Calculated properties

formula & symmetry & case & functional & EA [eV] \\
\hline
(10$\bar{1}$0) GeSn surface & P6$_3$mc, hexagonal & H-capped slab of thickness 7.5 Å & PBEsol & 3.8 \\
Ge3SSeTe & #8 & (010) surface plane, 4.0 Å film & r2SCAN & 3.9 \\
germanium oxide (GeO$_2$) & - & (001) slab, ca. 10 Å thick & PBEsol & 5.6 \\
(010) AlGa$_2$P$_3$ surface & Cc, monoclinic & 11.6 Å thick & PBEsol & 4.4 \\